{"compound": "Ca2CN2BrI", "space_group": "Cm", "method": "PBEsol", "lowest optical phonon at the zone centre (negative if imaginary) [cm⁻¹]": 61.79, "mean electronic relative permittivity": 3.733, "long-wavelength refractive index (mean over directions)": 1.932}
{"compound": "BaScCuSe3", "space_group": "Cmcm", "method": "PBEsol", "lowest optical phonon at the zone centre (negative if imaginary) [cm⁻¹]": 55.15}
{"compound": "Sn3Ge2C", "space_group": "I-4m2", "method": "PBEsol", "lowest optical phonon at the zone centre (negative if imaginary) [cm⁻¹]": 43.81}
{"compound": "ordered MoS0.5Se1.5", "space_group": "P-3m1", "system": "with the lattice vectors of Ti2SSe3", "method": "r2SCAN+rVV10", "lowest optical phonon at the zone centre (negative if imaginary) [cm⁻¹]": -247.3}
{"compound": "Ca4As2BrI", "space_group": "R-3m", "method": "SevenNet-0 (machine-learned potential)", "lowest optical phonon at the zone centre (negative if imaginary) [cm⁻¹]": 30.88}
{"compound": "α-SeO2", "system": "-2% equibiaxial strain in (001)", "method": "MACE-MPA-0+D3(BJ) (machine-learned potential)", "lowest optical phonon at the zone centre (negative if imaginary) [cm⁻¹]": 16.32}
{"compound": "RbK2Ag3Sb2", "space_group": "R-3m", "method": "PBEsol", "lowest optical phonon at the zone centre (negative if imaginary) [cm⁻¹]": 50.70}
{"compound": "HfSeH2", "space_group": "R3m", "system": "-1.5% biaxial strain in the (0001) plane", "method": "PBEsol", "lowest optical phonon at the zone centre (negative if imaginary) [cm⁻¹]": 173.8}
{"compound": "MnGaGe", "space_group": "P4/nmm", "system": "-3.6% equibiaxial strain in (100)", "method": "PBEsol", "lowest optical phonon at the zone centre (negative if imaginary) [cm⁻¹]": 89.73}
{"compound": "Pt6InGe", "space_group": "P4/mmm", "method": "SevenNet-0 (machine-learned potential)", "lowest optical phonon at the zone centre (negative if imaginary) [cm⁻¹]": 28.70}
{"compound": "TlSb2O4Br", "space_group": "P4/mmm", "method": "MACE-MPA-0 (machine-learned potential)", "lowest optical phonon at the zone centre (negative if imaginary) [cm⁻¹]": 40.16}
{"compound": "In5AlP6", "space_group": "P3m1", "method": "r2SCAN", "lowest optical phonon at the zone centre (negative if imaginary) [cm⁻¹]": 36.47}
{"compound": "MgAl2GeN4", "space_group": "I-42m", "method": "r2SCAN", "lowest optical phonon at the zone centre (negative if imaginary) [cm⁻¹]": 294.2, "mean lattice thermal conductivity at 300 K [W/(m K)]": 92.07, "lattice thermal conductivity across the c axis at 300 K [W/(m K)]": 93.27, "lattice thermal conductivity along the c axis at 300 K [W/(m K)]": 89.68, "mean lattice thermal conductivity at 300 K with a single isotope of each element [W/(m K)]": 104.8}
{"compound": "RbLiMg3O4", "space_group": "Cm", "system": "with the lattice vectors of RbLiCd3O4", "method": "r2SCAN", "lowest optical phonon at the zone centre (negative if imaginary) [cm⁻¹]": 62.78}
{"compound": "WAl5", "space_group": "R32", "system": "[1-100] axis strained uniaxially by +2.4%", "method": "r2SCAN", "lowest optical phonon at the zone centre (negative if imaginary) [cm⁻¹]": 153.8}
{"compound": "ScTiNO2", "space_group": "I212121", "method": "MACE-MPA-0 (machine-learned potential)", "lowest optical phonon at the zone centre (negative if imaginary) [cm⁻¹]": -168.3}